RbSrBiO3 in P3, no. 143 / DFT-r2SCAN / r2SCAN Boltzmann-transport lattice thermal conductivity κ_l along the best-conducting direction at 300 K: 1.92 W/mK / phonon mean free path at 50% cumulative lattice thermal conductivity at 300 K (BTE, r2SCAN): 27.5 nm / isotopically pure average lattice thermal conductivity at 300 K (r2SCAN, BTE): 1.55 W/mK / Γ_4ph/Γ_total of heat-carrying phonons at 300 K (r2SCAN, BTE): 9 %
ZnBe2Cl6 in Ibam, no. 72 / r2SCAN+rVV10 / V/N: 23 Å³/atom
delafossite AgScO2 / HSE06, of the electrons alone, at long wavelengths / double refraction: 0.085 / optical index n: 2.188
ordered LiBr0.75Cl0.25 in Pm-3m, no. 221, gap: HSE06, wavelength: 193, thickness: 500 / r2SCAN+rVV10 with independent particles and HSE06's gap, at long wavelengths / long-wavelength refractive index (IPA): 1.80 / Δn(ω→0) in the IPA: 0.000
CrB-type TiB / DFT-PBEsol / electrical resistivity at 300 K: 14 uOhm cm; vs experiment: TiB (Pnma): resistivity = 40 μΩ cm (293 K)
Na2CO3 in Pmmn, no. 59 / DFT-r2SCAN / magnetic moment: 0.0 μ_B/atom
LiPtTe in P6_3mc, no. 186 / DFT-r2SCAN / theoretical density: 9.35 g/cc / E_coh: 3.78 eV atom⁻¹ / electronic DOS g(E_F): 0.517 per eV per atom
NaZnF3 in Pnma / DFT-r2SCAN / calculated E_gap: 4.6 eV
OsBeGe in I4mm / PBEsol, quasi-harmonic to first order / average linear thermal expansion coefficient at 300 K (PBEsol): 7.6 ×10⁻⁶ K⁻¹ / average linear thermal expansion coefficient from 300 to 1000 K calculated with PBEsol: 8.5 ×10⁻⁶ K⁻¹ / average Grüneisen parameter at 300 K (PBEsol): 1.75 / PBEsol thermal pressure coefficient at 300 K: 5.13 MPa/K
NaBaIrH6 in F-43m, no. 216 / r2SCAN, for one domain at 0 K / magnitude of the longitudinal piezoelectric coefficient d_33 along c: 0.0 pC/N
CuI7 in P1, gap: HSE06, wavelength: 589, thickness: 500 / r2SCAN+rVV10 with independent particles and HSE06's gap, at long wavelengths / long-wavelength refractive index (IPA): 3.17 / Δn(ω→0) in the IPA: 2.318
LiRh6SiP3 in P-6m2, no. 187 / anisotropic Eliashberg theory in PBEsol / superconducting transition temperature from anisotropic Eliashberg theory: 0.7 K